[r2SCAN] Al4BP5 in I-4m2: density = 2.439 g/cm³, mean distance to the nearest neighbour = 2.277 Å, lattice constant a = 3.711 Å, lattice constant c = 27.05 Å, mean distance from the Al site to its 4 nearest neighbours = 2.338 Å